Simulation summary

| compound | system | method | remark | uniform polarization reversal barrier [meV per 8-atom cell] |
|---|---|---|---|---|
| monolayer TiOBr<sub>2</sub> in the NbOI<sub>2</sub> structure | uniform P reversal, clamped lattice | DFT-PBEsol | not checked against measurements | 74.49 |